Simulation summary

Q: What does HSE06 ΔSCF on r2SCAN+rVV10 geometries give for a B atom (in BCl2; bonded to 2 Cl, and to C of the surface) of reacted BCl3 (split into CH3BCl2 (with CH3 from the slab, with no bond to the surface) and Cl (on Si)) on (101)-oriented α-cristobalite SiO2 with surface concentrations of 2.4 × 10¹⁴ OSi(CH3)3/cm² and 2.4 × 10¹⁴ OH/cm² (0.61 nm⁻² coverage) (remark: its lab check passed, but had no case like this; one of several forms of this termination; other products may be lower; less sure, as electrons probably drifted into a level that the hole pulls down)?
A: The B 1s binding energy (referenced to the vacuum level of the adsorbate-free surface, calibrated to one measured line) is 197.33 eV.

Q: What does r2SCAN ΔSCF on r2SCAN+rVV10 geometries give for a B atom (in BCl2; bonded to 2 Cl, and to O of the surface) of reacted BCl3 (split into BCl2 (on Mo and O) and Cl (on Mo)) on Mo(110)-(2×1) with 0.5 ML of O in threefold hollow sites (0.89 nm⁻² coverage) (remark: its lab check passed, but had no case like this; other products may be lower)?
A: The B 1s binding energy (referenced to the Fermi level, calibrated to one measured line) is 192.03 eV.

Q: What does PBEsol ΔSCF on r2SCAN+rVV10 geometries give for a B atom (bonded to 3 H, and to O of the surface) of intact adsorbed BH3 on Si(100)-(2×1):H,OH with one of each on every dimer and all OH along the same edge of the row (0.85 nm⁻² coverage) (remark: its lab check passed, but had no case like this)?
A: The B 1s binding energy (referenced to the vacuum level of the adsorbate-free surface, calibrated to one measured line) is 193.63 eV.

Q: What does PBEsol ΔSCF on r2SCAN+rVV10 geometries give for a B atom (bonded to 4 H and B) of intact adsorbed B2H6 on clean NiSi(010) (Pnma setting, b the shortest axis) (0.89 nm⁻² coverage) (remark: its lab check passed, but had no case like this; the thin slab distorts; the surface is metastable, as it has a lower form; at best metastable, as a reacted form is lower; a bond of the surface opens)?
A: The B 1s binding energy (referenced to the Fermi level, calibrated to one measured line) is 189.22 eV.